At the DFT-HSE06 level, a two-dimensional structure of ordered PbSe₀.₅Te₀.₅ shows a calculated electronic band gap of 1.41 eV.
According to LDA (VWN), orthorhombic HfAlGe (Cmcm) has a calculated electronic band gap of 0.00 eV.